Relaxed structures from a DFT study of interstitial O near the interface of Al2O3 on 4H-SiC(0001)

They can include metastable forms and reference structures, such as a clean host or a free molecule. Learned potentials proposed many of the starting structures, and made any amorphous part.

A periodic cell (Al50C75H4O82Si75, charge +1, net moment 1 μB), relaxed in r2SCAN:
286
Lattice="11.0974 0 0 -0.4268 11.0892 0 0.2194 0.2714 24.2736" pbc="T T T"
C 8.133 0.754 0.121
C 10.31 3.076 0.229
C 7.307 3.7 0.22
C 4.298 4.404 0.22
C 0.49 8.174 0.186
C 5.687 9.496 0.231
C 11.055 0.114 0.281
C 5.171 1.444 0.278
C 2.176 2.384 0.338
C 6.483 6.6 0.253
C 8.734 8.861 0.276
C 1.318 5.252 0.38
C 9.469 5.945 0.436
O 3.599 7.209 0.62
Si 6.474 0.182 0.826
Si 3.445 1.081 0.843
Si 8.594 2.474 0.794
Si 6.98 8.327 0.821
Si 0.795 9.921 0.79
Si 0.434 1.838 0.873
Si 5.624 3.191 0.852
Si 7.746 5.39 0.917
Si 4.843 6.031 0.909
Si 1.736 6.996 0.901
Si 8.955 10.654 0.866
Si 2.636 4.04 1.021
Si 9.957 7.648 0.999
Si 4.157 8.875 1.037
Si 10.717 4.72 1.071
C 6.485 0.233 2.735
C 3.475 0.978 2.726
C 8.613 2.469 2.73
C 6.953 8.367 2.747
C 0.952 9.893 2.704
C 0.502 1.767 2.768
C 5.625 3.197 2.756
C 7.763 5.411 2.805
C 4.804 6.131 2.791
C 1.791 6.922 2.779
C 9.921 7.655 2.849
C 3.947 9.088 2.825
C 9.03 10.618 2.762
C 2.637 3.978 2.857
C 10.742 4.698 2.895
Si 1.771 0.516 3.385
Si 9.883 1.254 3.397
Si 6.913 1.962 3.378
Si 3.929 2.716 3.412
Si 9.023 4.178 3.447
Si 6.07 4.907 3.441
Si 8.203 7.142 3.434
Si 5.259 7.858 3.44
Si 2.207 8.648 3.407
Si 10.327 9.4 3.401
Si 7.338 10.101 3.4
Si 4.361 10.848 3.386
Si 0.928 3.464 3.471
Si 3.085 5.699 3.452
Si 0.09 6.431 3.476
C 1.783 0.511 5.284
C 9.893 1.256 5.297
C 6.907 1.976 5.285
C 3.923 2.719 5.302
C 0.935 3.464 5.341
C 9.034 4.195 5.331
C 6.055 4.934 5.324
C 3.073 5.696 5.331
C 0.09 6.427 5.346
C 8.192 7.158 5.322
C 5.214 7.891 5.319
C 2.209 8.646 5.3
C 10.33 9.397 5.295
C 7.332 10.11 5.296
C 4.342 10.857 5.282
Si 6.478 0.253 5.923
Si 3.489 0.997 5.925
Si 0.503 1.737 5.939
Si 8.605 2.473 5.941
Si 5.636 3.209 5.936
Si 2.645 3.959 5.946
Si 9.9 7.669 5.942
Si 3.922 9.134 5.933
Si 0.934 9.88 5.934
Si 9.038 10.62 5.927
Si 10.746 4.696 5.96
Si 7.763 5.435 5.953
Si 4.784 6.173 5.959
Si 1.792 6.924 5.961
Si 6.916 8.393 5.954
C 6.467 0.256 7.81
C 3.489 1.006 7.81
C 0.506 1.74 7.823
C 8.598 2.48 7.828
C 5.634 3.227 7.82
C 2.645 3.964 7.828
C 10.745 4.701 7.838
C 7.765 5.451 7.828
C 4.778 6.186 7.841
C 1.79 6.92 7.841
C 9.895 7.676 7.818
C 6.902 8.399 7.836
C 3.914 9.141 7.828
C 0.936 9.874 7.82
C 9.033 10.624 7.813
Si 5.199 1.501 8.441
Si 10.748 11.101 8.446
Si 8.163 0.752 8.454
Si 2.217 2.239 8.454
Si 10.309 2.967 8.452
Si 7.339 3.74 8.47
Si 4.353 4.458 8.457
Si 1.358 5.191 8.467
Si 9.469 5.956 8.462
Si 6.49 6.672 8.484
Si 3.494 7.418 8.476
Si 0.502 8.149 8.466
Si 8.607 8.901 8.462
Si 5.62 9.626 8.482
Si 2.635 10.38 8.465
C 5.196 1.522 10.314
C 10.293 2.961 10.337
C 4.349 4.46 10.348
C 9.483 5.979 10.332
C 8.598 8.914 10.339
C 10.748 11.093 10.329
C 8.136 0.753 10.353
C 2.218 2.253 10.362
C 7.345 3.771 10.382
C 1.353 5.182 10.367
C 6.492 6.673 10.371
C 3.481 7.419 10.377
C 0.508 8.142 10.362
C 5.602 9.623 10.392
C 2.631 10.399 10.373
Si 0.498 1.737 10.92
Si 8.572 2.477 10.915
Si 5.644 3.242 10.93
Si 9.019 10.636 10.929
Si 6.42 0.264 11.006
Si 3.505 1.045 10.976
Si 2.642 3.977 10.952
Si 10.718 4.706 10.957
Si 4.786 6.19 10.97
Si 1.774 6.894 10.976
Si 9.884 7.7 10.983
Si 6.898 8.397 11.021
Si 3.891 9.143 10.993
Si 0.926 9.864 10.966
Si 7.816 5.513 11.054
H 0.533 1.689 12.396
O 10.623 4.672 12.542
H 4.745 6.159 12.461
O 6.178 0.309 12.635
O 8.435 2.431 12.575
O 5.63 3.194 12.603
O 2.774 4.004 12.631
O 1.853 6.855 12.643
O 9.779 7.89 12.637
O 6.939 8.266 12.62
O 0.899 9.684 12.618
O 9.105 10.739 12.565
O 3.634 1.15 12.656
O 8.056 5.668 12.691
O 3.731 9.252 12.655
Al 4.242 10.846 13.512
Al 4.033 2.939 13.558
Al 8.152 7.436 13.585
Al 9.351 4.167 13.658
Al 2.04 8.503 13.685
Al 10.193 9.46 13.697
Al 9.567 1.076 13.766
Al 6.917 2.395 13.776
Al 2.547 5.459 13.911
O 10.323 2.66 14.136
O 10.484 11.148 14.452
O 7.958 1.06 14.623
O 5.125 1.984 14.648
O 7.739 3.801 14.608
O 8.746 8.916 14.631
O 3.939 4.457 14.695
O 2.854 7.126 14.746
O 2.727 10.177 14.676
O 0.506 8.795 14.804
O 2.025 1.694 14.941
Al 1.096 11.068 14.913
O 1.268 4.593 14.957
Al 0.702 2.838 15.059
O 9.749 5.29 15.053
O 5.117 10.544 15.208
O 7.609 6.866 15.254
Al 7.902 5.18 15.735
Al 6.674 11.25 15.814
Al 0.135 5.556 15.944
Al 3.818 9.656 16.144
Al 8.168 8.441 16.232
Al 4.692 1.39 16.251
Al 4.417 4.447 16.382
Al 2.856 7.209 16.5
O 10.925 2.427 16.629
Al 0.389 8.675 16.621
O 6.193 4.433 16.735
O 0.984 6.933 16.677
O 0.603 10.663 16.668
O 4.549 8.024 16.764
O 6.34 1.425 16.907
O 7.41 10.08 16.891
O 2.341 8.916 17.004
O 3.97 2.833 17.058
O 9.728 8.523 17.193
O 3.51 11.124 17.209
O 8.826 5.125 17.327
O 3.235 5.579 17.265
Al 0.199 0.959 17.503
O 0.278 4.748 17.582
Al 6.796 2.997 17.672
Al 9.951 3.624 17.689
O 7.303 7.532 17.723
O 8.472 2.626 17.96
Al 1.88 10.489 18.031
Al 5.622 7.849 18.159
O 1.777 1.195 18.34
Al 1.803 5.227 18.334
Al 8.65 6.553 18.366
Al 3.178 2.252 18.511
O 9.658 11.289 18.564
O 0.611 9.139 18.707
Al 7.123 10.352 18.672
O 5.507 9.577 18.767
Al 9.885 9.165 19.026
O 10.452 2.784 19.242
O 2.271 3.657 19.168
O 6.195 3.544 19.349
O 4.563 1.466 19.386
Al 9.066 1.534 19.355
Al 4.367 10.77 19.441
O 7.319 0.853 19.502
O 5.36 6.508 19.458
O 9.813 7.318 19.461
O 8.168 9.364 19.643
O 1.587 6.382 19.7
O 2.64 10.434 19.665
O 8.124 5.584 19.772
Al 1.615 8.187 19.837
Al 6.471 5.182 19.938
Al 0.85 2.991 20.039
O 3.367 8.235 20.243
Al 5.839 2.176 20.467
Al 4.339 6.996 20.88
O 1.313 1.563 20.98
Al 9.348 6.338 20.951
O 10.195 9.768 20.983
O 9.483 1.211 21.168
O 0.608 4.247 21.221
O 4.645 10.615 21.211
Al 2.921 9.821 21.407
Al 11.036 0.388 21.471
O 4.341 2.8 21.535
Al 1.42 5.842 21.481
O 1.39 8.876 21.484
Al 8.461 9.228 21.452
O 3.349 5.675 21.657
O 8.151 7.44 21.712
O 7.105 2.361 21.811
O 6.381 5.16 21.784
O 10.928 6.846 21.761
Al 2.829 1.798 21.924
O 5.518 7.858 21.901
O 9.178 4.72 22.038
O 7.178 10.333 22.026
Al 8.153 0.928 22.369
Al 7.603 3.97 22.525
Al -0.017 8.53 22.514
Al 5.519 9.63 22.481
Al 3.948 4.245 22.622
Al 6.755 6.816 22.572
O 2.393 11.305 22.641
Al 10.771 4.241 22.757
O 3.633 9.181 22.938
O 11.265 0.392 23.135
O 9.379 9.091 23.13
O 2.549 3.02 23.157
O 1.175 5.321 23.252
H 5.413 1.733 23.456
H 9.729 6.275 23.623
C 3.262 9.775 24.111
C 2.525 10.979 24.074

A periodic cell (Al50C75H4O82Si75), relaxed in r2SCAN:
286
Lattice="11.0974 0 0 -0.4268 11.0892 0 0.2194 0.2714 24.2736" pbc="T T T"
C 8.124 0.778 0.123
C 10.332 3.121 0.235
C 7.313 3.695 0.225
C 4.331 4.389 0.209
C 0.28 8.235 0.177
C 5.671 9.529 0.242
C 11.013 0.163 0.3
C 5.162 1.429 0.283
C 2.189 2.38 0.348
C 1.369 5.369 0.344
C 6.553 6.588 0.251
C 8.653 8.896 0.278
C 9.472 5.953 0.438
O 3.86 7.193 0.621
Si 1.755 7.27 0.74
Si 6.473 0.189 0.828
Si 3.438 1.013 0.843
Si 8.614 2.493 0.793
Si 5.627 3.173 0.85
Si 6.948 8.341 0.821
Si 0.702 9.934 0.794
Si 0.436 1.868 0.878
Si 7.778 5.381 0.917
Si 4.94 5.996 0.918
Si 8.926 10.674 0.872
Si 2.652 4.084 0.997
Si 9.865 7.676 0.998
Si 4.186 8.841 1.034
Si 10.771 4.789 1.053
C 6.491 0.242 2.74
C 3.479 0.979 2.734
C 8.626 2.482 2.732
C 1.809 6.974 2.707
C 0.934 9.904 2.709
C 0.509 1.785 2.772
C 5.636 3.195 2.757
C 2.649 3.997 2.84
C 7.777 5.412 2.81
C 4.842 6.115 2.808
C 6.951 8.373 2.753
C 3.963 9.095 2.831
C 9.027 10.632 2.77
C 10.765 4.725 2.881
C 9.905 7.672 2.85
Si 1.772 0.523 3.379
Si 9.892 1.267 3.395
Si 6.924 1.968 3.376
Si 3.933 2.724 3.398
Si 9.047 4.194 3.436
Si 3.091 5.733 3.404
Si 0.119 6.467 3.433
Si 8.202 7.147 3.436
Si 5.261 7.858 3.441
Si 2.216 8.664 3.387
Si 10.323 9.41 3.402
Si 7.338 10.107 3.401
Si 4.367 10.85 3.385
Si 0.943 3.486 3.456
Si 6.086 4.9 3.451
C 1.787 0.522 5.284
C 9.9 1.265 5.298
C 6.917 1.983 5.287
C 3.93 2.73 5.297
C 0.944 3.478 5.332
C 9.049 4.206 5.327
C 6.068 4.935 5.334
C 3.077 5.714 5.307
C 0.102 6.445 5.324
C 8.195 7.165 5.327
C 5.221 7.898 5.325
C 2.216 8.662 5.294
C 10.331 9.408 5.299
C 7.337 10.117 5.301
C 4.35 10.867 5.286
Si 6.484 0.261 5.92
Si 3.494 1.007 5.917
Si 0.511 1.75 5.93
Si 8.614 2.484 5.935
Si 5.642 3.214 5.933
Si 2.654 3.976 5.928
Si 10.759 4.714 5.943
Si 4.788 6.179 5.947
Si 1.8 6.939 5.943
Si 9.907 7.677 5.93
Si 3.927 9.143 5.927
Si 0.94 9.889 5.926
Si 9.043 10.629 5.924
Si 7.772 5.44 5.951
Si 6.92 8.399 5.952
C 6.472 0.264 7.812
C 3.494 1.015 7.808
C 0.512 1.751 7.819
C 8.604 2.489 7.827
C 5.639 3.232 7.822
C 2.651 3.976 7.819
C 10.753 4.713 7.83
C 7.773 5.457 7.829
C 4.782 6.192 7.837
C 1.796 6.929 7.833
C 9.902 7.683 7.813
C 6.907 8.407 7.838
C 3.92 9.149 7.828
C 0.94 9.883 7.818
C 9.038 10.633 7.814
Si 5.204 1.508 8.439
Si 2.223 2.25 8.445
Si 10.316 2.978 8.444
Si -0.344 11.11 8.441
Si 8.168 0.761 8.45
Si 7.343 3.747 8.467
Si 4.358 4.465 8.451
Si 1.365 5.201 8.458
Si 9.477 5.964 8.457
Si 6.494 6.678 8.478
Si 3.499 7.426 8.469
Si 0.509 8.157 8.458
Si 8.614 8.908 8.457
Si 5.625 9.634 8.479
Si 2.64 10.388 8.46
C 5.2 1.528 10.314
C 10.297 2.969 10.331
C 4.353 4.466 10.347
C 9.488 5.985 10.33
C 8.603 8.92 10.338
C 10.752 11.101 10.328
C 8.14 0.759 10.352
C 2.223 2.262 10.358
C 7.348 3.776 10.383
C 1.358 5.189 10.364
C 6.496 6.679 10.368
C 3.485 7.426 10.374
C 0.513 8.148 10.358
C 5.607 9.63 10.393
C 2.635 10.406 10.371
Si 0.502 1.745 10.914
Si 8.577 2.482 10.91
Si 5.647 3.247 10.929
Si 2.646 3.984 10.949
Si 9.023 10.641 10.924
Si 6.423 0.271 11.005
Si 3.508 1.051 10.972
Si 10.723 4.711 10.952
Si 7.82 5.518 11.049
Si 4.79 6.196 10.965
Si 1.779 6.902 10.973
Si 9.889 7.706 10.979
Si 6.902 8.402 11.017
Si 3.895 9.149 10.989
Si 0.93 9.87 10.963
H 0.536 1.699 12.391
O 10.624 4.67 12.538
H 4.751 6.166 12.457
O 6.181 0.321 12.637
O 8.44 2.431 12.573
O 5.629 3.194 12.605
O 2.777 4.009 12.631
O 1.855 6.86 12.642
O 9.782 7.892 12.635
O 6.943 8.267 12.617
O 0.9 9.687 12.615
O 9.105 10.74 12.562
O 3.634 1.154 12.653
O 8.059 5.669 12.688
O 3.737 9.258 12.652
Al 4.243 10.85 13.513
Al 4.031 2.937 13.558
Al 8.154 7.433 13.583
Al 9.351 4.164 13.652
Al 2.039 8.508 13.685
Al 10.189 9.462 13.696
Al 9.566 1.076 13.765
Al 6.915 2.387 13.771
Al 2.544 5.456 13.915
O 10.322 2.658 14.137
O 10.478 11.148 14.452
O 7.956 1.055 14.622
O 5.116 1.972 14.649
O 7.737 3.796 14.602
O 8.741 8.913 14.63
O 3.936 4.45 14.703
O 2.852 7.122 14.748
O 2.725 10.169 14.672
O 0.504 8.811 14.805
O 2.02 1.684 14.94
Al 1.089 11.056 14.921
O 1.264 4.586 14.958
O 9.749 5.288 15.043
Al 0.699 2.83 15.063
O 5.118 10.532 15.204
O 7.607 6.859 15.25
Al 7.905 5.172 15.731
Al 6.669 11.245 15.814
Al 0.129 5.547 15.949
Al 3.813 9.649 16.145
Al 8.161 8.437 16.234
Al 4.686 1.387 16.258
Al 4.414 4.44 16.393
Al 2.843 7.202 16.504
O 10.923 2.419 16.631
Al 0.378 8.674 16.627
O 6.192 4.421 16.74
O 0.969 6.934 16.659
O 0.595 10.663 16.675
O 4.54 8.016 16.773
O 6.34 1.423 16.902
O 7.398 10.073 16.891
O 2.333 8.909 17.004
O 3.967 2.826 17.071
O 9.718 8.526 17.187
O 3.489 11.12 17.189
O 8.836 5.118 17.315
O 3.225 5.571 17.268
Al 0.198 0.96 17.524
O 0.285 4.74 17.586
Al 6.792 2.986 17.689
Al 9.961 3.616 17.704
O 7.292 7.522 17.72
O 8.474 2.633 17.983
Al 1.875 10.48 18.038
Al 5.611 7.837 18.174
O 1.78 1.183 18.353
Al 1.808 5.205 18.356
Al 8.632 6.534 18.364
Al 3.186 2.232 18.53
O 9.653 11.278 18.566
O 0.598 9.124 18.703
Al 7.109 10.348 18.676
O 5.496 9.569 18.776
Al 9.875 9.144 19.031
O 10.479 2.752 19.24
O 2.276 3.638 19.181
O 4.568 1.423 19.381
Al 9.067 1.521 19.366
O 6.17 3.528 19.355
O 9.797 7.302 19.444
O 7.318 0.85 19.494
O 5.361 6.494 19.461
Al 4.343 10.725 19.491
O 8.161 9.363 19.641
O 1.581 6.384 19.693
O 2.614 10.389 19.679
O 8.119 5.553 19.758
Al 1.632 8.195 19.836
Al 6.464 5.165 19.95
Al 0.866 2.966 20.071
O 3.38 8.212 20.24
Al 5.826 2.153 20.478
Al 9.34 6.323 20.943
Al 4.35 6.984 20.904
O 1.324 1.527 21.002
O 10.184 9.749 21.005
O 9.472 1.195 21.168
O 0.601 4.248 21.213
O 4.608 10.598 21.244
Al 11.023 0.376 21.492
O 4.332 2.741 21.544
Al 1.414 5.852 21.476
O 1.377 8.817 21.499
Al 8.416 9.229 21.459
Al 2.905 9.77 21.479
O 3.359 5.645 21.639
O 8.146 7.429 21.683
O 7.102 2.356 21.806
O 6.388 5.149 21.784
O 10.898 6.835 21.757
O 5.545 7.848 21.895
Al 2.831 1.714 21.984
O 9.173 4.711 22.031
O 7.13 10.345 22.009
Al 8.138 0.92 22.379
Al 7.604 3.96 22.533
Al -0.083 8.54 22.511
Al 5.476 9.615 22.525
Al 3.942 4.213 22.621
Al 6.771 6.806 22.579
O 2.385 11.208 22.703
Al 10.777 4.27 22.762
O 3.656 9.084 22.951
O 9.284 9.121 23.129
O 11.24 0.43 23.151
O 2.548 2.993 23.156
O 1.198 5.336 23.227
H 5.413 1.714 23.462
H 9.725 6.301 23.625
C 3.085 9.463 24.204
C 2.497 10.828 24.168

A periodic cell (Al50C75H4O82Si75, charge +2), relaxed in HSE06:
286
Lattice="11.0974 0 0 -0.4268 11.0892 0 0.2194 0.2714 24.2736" pbc="T T T"
C 8.162 0.748 0.124
C 0.049 0.072 0.244
C 10.317 3.061 0.224
C 7.316 3.71 0.225
C 4.302 4.423 0.234
C 0.51 8.152 0.207
C 5.629 9.509 0.218
C 5.194 1.474 0.29
C 2.2 2.393 0.32
C 6.474 6.613 0.259
C 8.734 8.858 0.262
C 1.311 5.227 0.373
C 9.472 5.939 0.44
O 3.564 7.235 0.645
Si 6.484 0.197 0.833
Si 8.601 2.476 0.803
Si 6.964 8.338 0.827
Si 3.474 1.126 0.87
Si 0.463 1.83 0.853
Si 5.637 3.216 0.87
Si 7.746 5.397 0.927
Si 4.835 6.047 0.927
Si 1.718 6.944 0.937
Si 0.809 9.852 0.87
Si 8.996 10.645 0.863
Si 2.641 4.041 1.029
Si 9.948 7.638 1.015
Si 4.115 8.873 1.044
Si 10.713 4.703 1.079
C 6.487 0.234 2.733
C 3.48 0.978 2.734
C 8.616 2.468 2.73
C 6.946 8.375 2.742
C 0.961 9.88 2.738
C 0.509 1.755 2.751
C 5.628 3.204 2.764
C 7.762 5.415 2.809
C 4.799 6.138 2.799
C 1.786 6.91 2.798
C 3.935 9.092 2.826
C 9.042 10.615 2.755
C 2.638 3.975 2.862
C 10.741 4.691 2.899
C 9.919 7.653 2.857
Si 1.776 0.517 3.398
Si 9.889 1.254 3.397
Si 6.916 1.965 3.385
Si 3.934 2.721 3.424
Si 8.197 7.144 3.44
Si 5.256 7.862 3.446
Si 2.209 8.632 3.439
Si 10.321 9.393 3.422
Si 7.342 10.105 3.401
Si 4.365 10.85 3.396
Si 0.928 3.456 3.473
Si 9.021 4.176 3.454
Si 6.07 4.912 3.451
Si 3.085 5.691 3.469
Si 0.083 6.42 3.492
C 1.786 0.509 5.286
C 9.896 1.255 5.292
C 6.909 1.975 5.283
C 3.925 2.718 5.305
C 0.936 3.46 5.339
C 9.034 4.195 5.331
C 6.055 4.936 5.326
C 3.073 5.693 5.338
C 8.19 7.16 5.32
C 5.214 7.894 5.319
C 2.212 8.64 5.313
C 10.331 9.396 5.302
C 7.336 10.112 5.291
C 4.344 10.855 5.283
C 0.088 6.424 5.353
Si 6.481 0.254 5.925
Si 3.492 0.996 5.931
Si 0.504 1.735 5.944
Si 8.606 2.472 5.942
Si 5.639 3.21 5.939
Si 9.898 7.667 5.948
Si 3.924 9.134 5.942
Si 0.936 9.878 5.943
Si 9.039 10.622 5.931
Si 2.645 3.956 5.952
Si 10.746 4.692 5.964
Si 7.763 5.436 5.955
Si 4.784 6.174 5.965
Si 1.791 6.918 5.973
Si 6.917 8.395 5.955
C 6.468 0.255 7.807
C 3.491 1.006 7.809
C 0.508 1.739 7.821
C 8.599 2.479 7.824
C 5.638 3.227 7.818
C 2.646 3.963 7.828
C 10.746 4.699 7.836
C 7.768 5.452 7.824
C 4.779 6.187 7.839
C 1.79 6.918 7.844
C 9.896 7.676 7.817
C 6.903 8.401 7.831
C 3.915 9.141 7.829
C 0.938 9.873 7.821
C 9.034 10.625 7.81
Si 5.202 1.501 8.44
Si 10.749 11.1 8.445
Si 8.163 0.753 8.454
Si 2.219 2.239 8.456
Si 10.31 2.966 8.45
Si 7.342 3.742 8.467
Si 4.355 4.458 8.454
Si 1.359 5.189 8.47
Si 9.471 5.955 8.46
Si 6.492 6.673 8.48
Si 3.495 7.418 8.477
Si 0.503 8.148 8.467
Si 8.608 8.902 8.459
Si 5.621 9.626 8.481
Si 2.637 10.381 8.468
C 8.134 0.754 10.35
C 5.199 1.523 10.309
C 10.294 2.96 10.328
C 4.353 4.461 10.34
C 9.486 5.981 10.326
C 8.598 8.916 10.332
C 10.75 11.093 10.323
C 2.22 2.254 10.36
C 7.351 3.775 10.374
C 1.355 5.181 10.366
C 6.495 6.674 10.36
C 3.482 7.42 10.37
C 0.511 8.142 10.358
C 5.602 9.622 10.384
C 2.632 10.403 10.372
Si 0.498 1.737 10.911
Si 8.573 2.479 10.91
Si 5.651 3.243 10.917
Si 2.648 3.979 10.947
Si 10.717 4.704 10.949
Si 9.02 10.638 10.92
Si 6.416 0.261 11.002
Si 3.51 1.049 10.976
Si 7.82 5.518 11.048
Si 4.79 6.191 10.958
Si 1.777 6.894 10.973
Si 9.884 7.704 10.976
Si 6.899 8.396 11.011
Si 3.891 9.143 10.986
Si 0.927 9.863 10.963
H 0.527 1.689 12.387
H 4.756 6.162 12.448
O 10.617 4.665 12.531
O 6.163 0.288 12.624
O 8.441 2.437 12.569
O 5.647 3.201 12.587
O 2.792 4.011 12.623
O 1.86 6.855 12.637
O 9.778 7.897 12.626
O 6.939 8.266 12.607
O 3.723 9.251 12.645
O 0.897 9.681 12.611
O 9.108 10.743 12.553
O 3.644 1.162 12.654
O 8.056 5.681 12.679
Al 4.066 2.965 13.542
Al 4.227 10.843 13.493
Al 8.153 7.437 13.568
Al 9.367 4.152 13.656
Al 2.04 8.503 13.676
Al 10.187 9.464 13.684
Al 9.566 1.073 13.757
Al 6.925 2.417 13.778
Al 2.547 5.455 13.908
O 10.33 2.648 14.132
O 10.469 11.14 14.45
O 7.954 1.067 14.61
O 7.757 3.81 14.603
O 8.745 8.916 14.62
O 5.153 2.032 14.65
O 3.941 4.464 14.69
O 2.846 7.122 14.742
O 2.725 10.164 14.669
O 0.509 8.82 14.801
Al 1.078 11.035 14.916
O 2.006 1.657 14.965
O 1.275 4.574 14.953
Al 0.703 2.816 15.061
O 9.766 5.272 15.055
O 7.63 6.867 15.246
O 5.082 10.604 15.223
Al 7.941 5.189 15.723
Al 6.672 11.265 15.805
Al 0.151 5.537 15.942
Al 3.796 9.67 16.146
Al 4.709 1.373 16.226
Al 8.168 8.438 16.216
Al 4.423 4.432 16.374
Al 2.85 7.208 16.492
O 10.916 2.421 16.633
Al 0.384 8.671 16.613
O 6.193 4.433 16.732
O 0.977 6.93 16.666
O 0.588 10.652 16.68
O 4.538 8.046 16.767
O 6.349 1.427 16.915
O 7.397 10.082 16.876
O 2.329 8.914 17.003
O 3.985 2.815 17.059
O 9.719 8.508 17.196
O 3.497 11.137 17.219
O 8.844 5.138 17.33
O 3.24 5.576 17.262
Al 0.196 0.955 17.502
O 0.296 4.734 17.581
Al 6.8 3.009 17.658
Al 9.957 3.625 17.688
O 7.3 7.536 17.712
O 8.472 2.639 17.977
Al 1.874 10.475 18.035
Al 5.627 7.867 18.145
Al 1.821 5.197 18.33
O 1.764 1.181 18.362
Al 8.666 6.579 18.355
Al 3.187 2.215 18.495
O 9.648 11.287 18.565
O 0.6 9.138 18.71
Al 7.121 10.368 18.653
O 5.508 9.586 18.781
Al 9.87 9.189 19.013
O 10.457 2.777 19.243
O 2.286 3.629 19.171
O 6.203 3.571 19.342
O 4.569 1.459 19.434
Al 9.072 1.54 19.356
O 7.326 0.858 19.52
O 5.361 6.541 19.473
O 9.814 7.343 19.476
Al 4.374 10.767 19.466
O 8.15 9.369 19.628
O 1.571 6.343 19.704
O 2.655 10.43 19.661
O 8.128 5.611 19.766
Al 1.535 8.14 19.845
Al 6.477 5.21 19.926
Al 0.857 2.977 20.031
O 3.294 8.203 20.282
Al 5.858 2.22 20.456
Al 9.339 6.356 20.949
Al 4.322 6.995 20.884
O 1.321 1.565 21.004
O 10.16 9.783 20.97
O 9.506 1.229 21.189
O 0.613 4.221 21.236
O 4.61 10.517 21.257
Al 8.465 9.228 21.425
Al 2.899 9.757 21.362
Al 11.046 0.379 21.466
O 4.366 2.836 21.539
Al 1.421 5.813 21.483
O 1.32 8.92 21.453
O 3.346 5.673 21.667
O 8.121 7.451 21.703
O 7.115 2.374 21.813
O 6.375 5.172 21.782
O 10.934 6.842 21.767
Al 2.854 1.85 21.893
O 9.173 4.739 22.041
O 5.47 7.865 21.951
O 7.201 10.344 22.03
Al 8.169 0.948 22.365
Al 7.603 3.986 22.526
Al -0.03 8.534 22.524
Al 5.588 9.63 22.463
O 2.889 0.283 22.645
Al 3.977 4.267 22.631
Al 6.74 6.818 22.575
Al 10.76 4.25 22.756
O 3.382 9.094 22.991
O 9.368 9.05 23.137
O -0.192 11.317 23.122
O 2.588 3.029 23.17
O 1.169 5.317 23.265
H 5.423 1.773 23.469
H 9.73 6.272 23.627
C 2.687 11.063 23.98
C 3.2 9.811 24.063
